DFT results

LAK on r2SCAN geometries run on amorphous InGaO_x (In/Ga = 3/1), In atom (bonded to 6 O; 3.68 Å from the defect) at interstitial H (charge -1; as H on metal; nearest metals In at 1.8 Å, In at 2.0 Å, Ga at 2.4 Å, In at 2.9 Å and In at 3.5 Å) (remark: such values missed their lab check, which had only other elements; a learned potential made the glass; usually not the lowest form at this charge; includes a lasting rearrangement of the glass) finished: quadrupole coupling constant C_Q of ¹¹⁵In = 111 MHz
LAK on r2SCAN geometries run on amorphous InGaZnO₄ (a-InGaZnO₄), In atom (bonded to 5 O at 2.05 to 2.21 Å), melt-quench model no. 4, without defects (remark: such values missed their lab check, which had only other elements; a learned potential made the glass) finished: quadrupole coupling constant C_Q of ¹¹⁵In = 225 MHz
DFT (r2SCAN) run on amorphous In-Ga-Zn oxide (In:Ga:Zn = 4:1:1), In atom (bonded to 5 O; 3.74 Å from the defect) at interstitial H (charge -1; as H on metal; nearest metals Zn at 1.6 Å, In at 1.8 Å, In at 3.0 Å, Ga at 3.2 Å and In at 3.2 Å) (remark: such values missed their lab check, which had only other elements; a learned potential made the glass; usually not the lowest form at this charge) finished: quadrupole coupling constant C_Q of ¹¹⁵In = 320 MHz, electric-field-gradient (EFG) asymmetry η = 0.34
HSE06 on r2SCAN geometries run on amorphous In-Ga-Zn oxide (In:Ga:Zn = 2:1:1), In atom (bonded to 5 O; 2.64 Å from the defect) at an O vacancy (charge +2; the missing O was bonded to 4 In; nearest metals In at 2.1 Å, In at 2.2 Å, In at 2.6 Å, In at 2.9 Å and In at 3.5 Å) (remark: such values missed their lab check, which had only other elements; a learned potential made the glass) finished: quadrupole coupling constant C_Q of ¹¹⁵In = -254 MHz